DFT results

Formula & Symmetry & Case & Method & Displacement Δz from the ideal bulk site along the outward normal of the vicinal surface [Å] & Mean bond strain with respect to the bulk crystal [%] & Occupied d-band center relative to the Fermi level [eV] & Atomic magnetic moment [Bohr magnetons] \\
\hline
Ni & Fm$\bar{3}$m & B step (close-packed, with a triangular microfacet) on the (111) surface, unreconstructed monolayer-high step modeled by a (775) vicinal slab with 13.4 Å terraces, site-averaged over Ni having 9 neighbors within a radius of 2.94 Å & DFT-PBEsol & -0.03 & -0.6 & -1.82 & 0.68 \\